Simulation summary

According to r²SCAN+rVV10, C$_{10}$H$_{16}$Br$_6$In$_2$P$_2$ in Pm, no. 6 has an EFG V$_{zz}$ (P) of -5.36 ×10²¹ V/m² and a P quadrupolar asymmetry parameter η$_Q$ of 0.42.

According to r2SCAN meta-GGA, Cu$_4$GeS$_4$ in P2$_1$/c, no. 14 has a NN Cu–S separation of 2.21 Å and a NN Ge–S separation of 2.24 Å.

At the r²SCAN + spin-orbit coupling level, C$_6$H$_{12}$CaO$_{12}$S$_2$ in P$\bar{1}$, no. 2 shows a VB spin splitting of 0.00 meV, a k-linear spin-splitting coefficient of the valence band of 0.00 eV Å, an energy separation of the spin-split conduction bands of 0.00 meV and a spin-splitting parameter α of the conduction band of 0.00 eV Å.

At the r²SCAN shifted to the HSE06 gap level, CeRuH6 in R-3m shows a static refractive index n(0) of 3.50, a high-frequency relative permittivity of 12.3, an optical constant n at 589 nm of 3.69, a birefringence Δn at long wavelengths of 0.074, a birefringence at 589 nm of 0.343 and an energy at which direct absorption first reaches 1 per micrometre of 1.62 eV.

At the HSE06 hybrid DFT level, Ba$_5$(PO$_4$)$_3$Br (barium bromophosphate) in P6$_3$/m, no. 176 shows a computed direct gap E$_g$^dir of 6.77 eV and a computed band gap in the presence of spin-orbit coupling of 6.71 eV.

At the r²SCAN+rVV10 level, MnTe (manganese telluride) in Pnma, no. 62 shows an EFG V$_{zz}$ (Mn) of 1.46 ×10²¹ V/m², a Mn quadrupolar asymmetry parameter η$_Q$ of 0.71, a magnitude of the Mn quadrupole coupling constant of 11.6 MHz, a highest Mn NQR frequency of 3.23 MHz, an EFG V$_{zz}$ (Te) of -6.74 ×10²¹ V/m² and a Te quadrupolar asymmetry parameter η$_Q$ of 0.65.

According to r²SCAN + spin-orbit coupling, PaSr$_2$Te$_6$Tl$_3$ in C2/m, no. 12 has a VB spin splitting of 0.00 meV, a k-linear spin-splitting coefficient of the valence band of 0.00 eV Å, an energy separation of the spin-split conduction bands of 0.00 meV and a spin-splitting parameter α of the conduction band of 0.00 eV Å.

At the r²SCAN+rVV10 shifted to the HSE06 gap level, Cl$_6$CsLaRb$_2$ in R3, no. 146 shows an energy at which direct absorption first reaches 1 per micrometre of 6.66 eV, a computed blueshift of the absorption onset from the bandgap of 0.13 eV, an energy at which direct absorption first reaches 10 per micrometre of 6.71 eV, an α at 589 nm (direct transitions only) of 0.00 per μm and an ideal solar cell efficiency for a 0.5 μm thick absorber with direct absorption only of 0.0 %.